First-principles data

third intermediate in the aqueous cleavage of the B-N bond of B(NH2)2-NHB(NH2)2 (a cluster model of boron nitride) by HF with H3O⁺, 3 further explicit waters, etchant at 1 mol/L, its parts already together, associative path; at this point: adduct by ωB97M-V/SMD//B3LYP-D4 → Wiberg index of the scissile B–N bond to the leaving group 0.71, q<sub>IAO</sub>(central B) 0.92 e, IAO partial charge of the leaving nitrogen atom -0.72 e, B-F WBO (newly formed bond) 0.78